Simulation summary

Compound & Symmetry & System & Functional & Remark & Result \\
\hline
amorphous HfO2 with 6.7×10¹⁴ OH/cm² & - & reaction WCl5 → WCl4* + Cl*, 1.19 nm² periodic slab model & HSE06-D3(BJ)//r2SCAN+rVV10 & not checked against measurements; one patch of a glass that a learned potential made; other bonds change too & reaction energy to the adsorbed products, relative to the separated reactants -3.94 eV \\
amorphous SiO2 with 4.1×10¹⁴ OH/cm² & - & reaction O-H* + Ru(tmm)(CO)3 → O-Ru(CO)3(tmm·H)* (Ru(tmm)(CO)3 = tricarbonyl(trimethylenemethane)ruthenium) at a full inhibitor layer of 2,2,6,6-tetramethyl-3,5-heptanedione (enol) (bound by Hthd + OH* → C11H19O2* + H2O; 1.4 per nm²), 1.45 nm² supercell, gas pressure 10 Pa & transition-state theory on HSE06-D3(BJ)//r2SCAN+rVV10 & not checked against measurements; an unconfirmed saddle; one patch of a glass that a learned potential made; the product can fall back, so it assumes a further step that takes 1 s; the reference layer relaxed to a lower form; the slab has a lower form; with estimated vibrations & log10 of the site-normalized net reaction rate in s⁻¹ at 150 °C, with competing channels neglected -23.2; log10 of the site-normalized net reaction rate in s⁻¹ at 250 °C, with competing channels neglected -21.5; log10 of the site-normalized net reaction rate in s⁻¹ at 350 °C, with competing channels neglected -20.3 \\
tetragonal (P42/nmc) Hf0.5Zr0.5O2 with La on 3.12% of the cation sites and Ta on 3.12% of the cation sites & - & stress-free, one quasi-random Hf15Zr15LaTaO64 cell & r2SCAN+rVV10 & - & mean Bader charge on La atoms 2.15 e; mean Bader charge on Hf atoms 2.74 e; mean Bader charge on Zr atoms 2.70 e; mean Bader charge on Ta atoms 3.00 e; mean Bader charge on O atoms -1.35 e \\
reaction Ir(EtCp)* + O* → Ir(cyclo[C(CHCH3)CHCHCHCH])* + OH* on Ir(111) & - & - & harmonic transition-state theory on optB88-vdW//rev-vdW-DF2 & the same calculation in rev-vdW-DF2 missed its lab check on barriers & log10 of the forward reaction rate per site in s⁻¹ at unit coverages and 200 °C 1.1; log10 of the forward reaction rate per site in s⁻¹ at unit coverages and 300 °C 3.1; log10 of the forward reaction rate per site in s⁻¹ at unit coverages and 400 °C 4.6; log10 of the reverse rate constant in s⁻¹ at 300 °C, per site at unit coverages 7.9 \\
product complex of the vapor-phase ligand redistribution HfCl4 + Si2H6 → HfHCl3 + SiH3SiH2Cl & - & spin singlet & ωB97X-D3(BJ) & - & d(Hf–Cl) for the bond broken by the reaction 2.75 Å; Hf–Cl Mayer BO (bond cleaved in the reaction) 0.33; d(Si–H) for the bond broken by the reaction 2.42 Å; Si–H Mayer BO (bond cleaved in the reaction) 0.07; Hf-H bond distance (bond that forms during the reaction) 1.87 Å; MBO of the Hf–H bond that forms in the reaction 0.77 \\
monoclinic (P21/c) ZrO2 with Al on 6.25% of the cation sites and compensating vacancies on 1.56% of the O sites & - & clamped to the polar phase's (001) plane at 0% biaxial strain, in its own lowest orientation, one quasi-random Zr30Al2O63 cell & r2SCAN+rVV10 & not checked against measurements & energy above the polar Pca2_1 film -18.2 meV per formula unit \\
gas-phase reaction RhCp(CO)2 → Rh(CO)2 + Cp & - & - & RPBE//PBE0-D3(BJ) & not checked against measurements & Δ_rH(298 K) 302.3 kJ mol⁻¹ \\
polar Pca2₁ phase of HfO2 with 6.25 cat.% La and 6.25 cat.% Nb & - & (001) film, -2% biaxial strain, one Hf28La2Nb2O64 SQS & r2SCAN+rVV10 & - & V per cation 32.90 Å^3; average anion off-centring along the polar direction, relative to the fluorite sites 0.294 Å; mean of the two in-plane normal stresses (positive in tension) -9.7 GPa \\
adsorbed NH2 on the (111) surface of rhodium & - & periodic surface cell of 1.01 square nanometres & rev-vdW-DF2 & lies above a mixture of thinner and denser layers in rev-vdW-DF2 & WF at 9.9 per nm² 2.80 eV; mean net charge per adsorbate from Bader analysis, coverage 9.9 per nm² -0.32 e \\
OH-terminated a-Al2O3 with 7.2 HF/nm² adsorbed (rearranged structure) & - & in-plane supercell area: 1.11 nm2 & HSE06//r2SCAN+rVV10 & a rebuilt layer, which a real surface needn't reach; one patch of a glass that a learned potential made & valence band maximum of the slab's upper half relative to vacuum -8.82 eV; vacuum-referenced CBM projected on the upper half of the slab -2.23 eV \\
[Fe(NH3)3(H2O)3]³⁺ + NH3 ⇌ [Fe(NH3)4(H2O)2]³⁺ + H2O in water & - & - & ωB97M-V/C-PCM//B3LYP-D4 with no outer waters & the same calculation in ωB97M-V/SMD missed its lab check & log10 of the stability constant at 25 °C 5.8 \\
elementary step CH3CHO* + O* → CH2CHO* + OH* on Ru(0001) & - & - & rev-vdW-DF2 & - & length of the breaking C-H bond in the transition state 1.43 Å; H···O distance in the TS geometry (bond making) 1.20 Å; modulus of the imaginary harmonic frequency of the transition structure on a rigid slab 1098 cm-1; net Bader charge on the adsorbate in the activated complex -0.98 e; zero-point vibrational energy correction to the forward reaction barrier -0.12 eV \\
a-InGaZnO4 surface, OH coverage 6.9 nm⁻² & - & reaction O-H* + O-Hf(NEtMe)3* → (O)2Hf(NEtMe)2* + HNEtMe (later ligand exchange; following O-H* + Hf(NEtMe)4 → O-Hf(NEtMe)3* + HNEtMe; the grafted Hf is bonded to two O of the surface), 1.16 nm² simulation cell & r2SCAN+rVV10 & not checked against measurements; may be largely strain; one patch of a glass that a learned potential made; other bonds change too & reaction energy to the separated products 2.31 eV; energy required to desorb the gaseous product 2.41 eV \\
an O vacancy near the interface of amorphous Al2O3 on bixbyite In2O3(001) & - & 0.0 Å into the bixbyite In2O3 from interface 1, total charge 0, reaction: the O vacancy + H2 → 2 H on its cations & r2SCAN+rVV10 & one path at one site in one model; not checked against measurements & activation energy of the forward reaction 0.84 eV; energy of the transition state relative to the final state 0.95 eV; reaction energy (negative = exothermic) -0.11 eV \\
cubic RuSi & Pm-3m & S bound to the Si vacancy, S with 8 Ru and 5 Si neighbors, incl. vacancy formation, μ_S from H2S with H2 released, μ_Si from pure Si & PBEsol on rescaled r2SCAN geometries & not checked against measurements & solution energy without ZPE correction 2.46 eV; energy of dissolution (r2SCAN ZPVE included) 2.37 eV \\
B_W substitutional defect in amorphous W2N & - & averaged over the different sites & PBEsol on r2SCAN geometries & not checked against measurements; a learned potential made the glass & substitutional formation energy referenced to bulk B and bulk W 0.39 eV \\
freestanding (011)-oriented ZrO2 thin film 12 cation layers thick, cut from the ferroelectric orthorhombic Pca2_1 phase & - & c as polar axis, positive polar surface functionalized with OH⁻ and negative one with H⁺, areal density 1 per 38 Å² each & r2SCAN+rVV10 & not checked against measurements & specific surface energy (mean of both faces, relative to the crystal and free H2O at 0 K) 1.3 J/m2; relative energy ΔE taking the bulk m-phase (P21/c) and isolated H2O at 0 K as zero 299.1 meV per cation; E(parent bulk) − E(monoclinic P21/c bulk) 34.8 meV per cation \\
clean Cu(111) & - & RuO4 adsorbed on a full inhibitor layer of methanethiol (bound by MeSH → CH3S* + ½ H2; 6.1 per nm²), 1.48 nm² supercell, gas pressure 10 Pa & transition-state theory on r2SCAN+rVV10 & not checked against measurements; the adsorbed precursor is ionized, so this holds only at about one per cell; with estimated vibrations & common logarithm of the fraction of sites occupied by the intact molecule at equilibrium at 250 °C, disregarding reactions -3.1 \\
CH3C(O)O* → CH2C(O)O* + H* on Co(0001) & - & - & RPBE//rev-vdW-DF2 & not checked against measurements & reaction energy relative to isolated adsorbed species, without coadsorbate interactions 1.09 eV \\
regular Hf-O bonding site near the all-amorphous interface of HfO2 on InGa3Zn2O8 & - & 3.0 Å into the amorphous HfO2 from interface 1, total charge 0, reaction: Hf-O + H2O → Hf-OH + H-O & HISS & one path at one site in one model; a route with other bond changes is lower; an end point may not be fully relaxed; may include a change elsewhere in the stack; the path dips below its start; the reactants have a lower arrangement; not checked against measurements & activation energy of the forward reaction 0.97 eV \\
triclinic ordered Hf0.5Zr0.5O2 & P-1 & antimony substituting for hafnium, alloy with ordered site occupancies & DD-RSH-CAM & - & nearest-neighbour distance d_NN of Sb (neighbour: O), charge +1 1.95 Å; off-center distance of the Sb dopant, charge state +1 0.18 Å; nearest-neighbour distance d_NN of Sb (neighbour: O), charge -1 2.01 Å; off-center distance of the Sb dopant, charge state -1 0.22 Å \\
amorphous hydrogenated silicon carbonitride (a-SiCN:H) containing 39 at.% hydrogen (Si36N22C28H54 model) & - & reaction Si-CH3 + H2 → Si-H + CH4 of one molecule with one Si-CH3 bond, at one 1.85 Å bond picked for a low product, with the attacked Si bonded to 2 N and 2 C, and the leaving C to 3 H and 1 Si at angles of 108°, 110° and 114° to the bond, with the molecule beside it, before it reacts & r2SCAN+rVV10 & the glass is a bond-switching model & net charge on the attacked Si by Bader partitioning 2.96 e; Bader effective charge of the departing C atom -0.77 e; Bader effective charge of the attacking H atom from the molecule -0.01 e; net Bader charge on the transferring H 0.00 e \\
CoSi2 & Fm-3m & fluorite-type structure, under a constant hydrostatic pressure of 4 GPa, in tension along [100], other stresses relaxed, stress and strain counted from the hydrostatic state & r2SCAN & run without spin, though a magnetic state lies lower at the highest stress; past the first instability in r2SCAN & minimum acoustic wave modulus ρv_min² (15% strain in tension) 4.5 GPa; minimum acoustic wave modulus ρv_min² (17.5% strain in tension) -2.6 GPa; minimum acoustic wave modulus ρv_min² (20% strain in tension) -3.1 GPa; minimum acoustic wave modulus ρv_min² (32.5% strain in tension) 48.9 GPa; minimum acoustic wave modulus ρv_min² (50% strain in tension) 5.4 GPa \\
an extra Co atom in amorphous HfSiO4 & - & Fermi level at mid-gap & r2SCAN+rVV10 on r2SCAN geometries & not checked against measurements; a learned potential made the glass & minimum-energy charge state q 2 e \\
the gas-phase dissociative ionization e⁻ + Ta(NtBu)(NEt2)2 → Ta(NEt2)2 + NtBu⁺ (rearranged) + 2 e⁻ & - & - & ωB97M-V//ωB97X-D3(BJ) & not checked against measurements & 0 K thermochemical limit for the reaction 11.86 eV \\
orthorhombic Ni3Sb & - & structure optimized with r2SCAN, axes chosen so that b > c > a & PBEsol + Boltzmann transport with a constant relaxation time & the same calculation in r2SCAN missed its lab check on Hall coefficients for a constant mean free path & weak-field ordinary Hall coefficient at 295 K with the magnetic field along the a axis 1.36 ×10⁻¹⁰ m³/C; 295 K ordinary Hall coeff. (low field, B along b, − for electrons, + for holes) -0.365 ×10⁻¹⁰ m³/C; low-field ordinary Hall coeff. (295 K, B ∥ c, n-type negative) 0.047 ×10⁻¹⁰ m³/C; 295 K ordinary Hall coeff. (low field, avg. over directions, − for electrons, + for holes) 0.346 ×10⁻¹⁰ m³/C \\
aqueous half-reaction [MoF2(OH)3(H2O)]⁻ + H⁺ + e⁻ ⇌ [MoF2(OH)2(H2O)2]⁻ & - & - & ωB97M-V/SMD//B3LYP-D4 with 12 explicit outer waters & the method's mean absolute error on like measurements is 0.19 V & standard half-cell reduction potential versus SHE -0.02 V \\
vapor-phase elimination of atomic Br from CrBr4 to give CrBr3 & - & - & r2SCAN-D4//ωB97X-D3(BJ) & not checked against measurements & bond dissociation energy at 0 K 2.42 eV \\
β-Si3N4 & - & pair made of a nitrogen monovacancy and germanium substituting for silicon, charge -2, spin 1/2, on the N site with 3 Si at a mean 1.74 Å, about Cs symmetry, nucleus: Si with 4 N at 1.72 to 1.75 Å, 5.16 Å from the atom with the most spin, mean of 2 alike & DD-PBE0 on HSE06 geometries & the isotropic part lacks core polarization & Fermi-contact hyperfine coupling a for silicon-29 -4.94 MHz; A_dip(²⁹Si) (A∥ = A_iso + 2A_dip) -0.87 MHz \\
gaseous Ru(CO)3(py)⁻ & - & doublet, anion of: tricarbonyl(pyridine)ruthenium & ωB97X-D3(BJ) & - & largest ∠C–Ru–N 163 ° \\
initially bare C-type (bixbyite) In2O3(111) after HBr adsorption to a surface coverage of 10.1 per square nanometer & - & in-plane supercell area: 1.78 nm2 & r2SCAN+rVV10 & a rebuilt layer, which a real surface needn't reach; from a provisional projection & initial mean ICOHP of the O–In back bonds that survive modification, for surface O that ends up lifted and bonded to 1 added H -3.15 eV; mean post-modification ICOHP of the unbroken back bonds to indium for a lifted surface oxygen atom bonded to 1 of the added hydrogen atoms -3.82 eV \\
one Hf-for-Al substitution 1.1 Å deep in Al3Ta(110) with Al termination & - & - & rev-vdW-DF2 & this method missed its lab check on pure metals & substitution energy E_sub (Hf on the Al site, elemental solid reference states) 0.66 eV; energy of segregation from the corresponding site 4.0 Å deep to this site (negative if favorable) 0.03 eV \\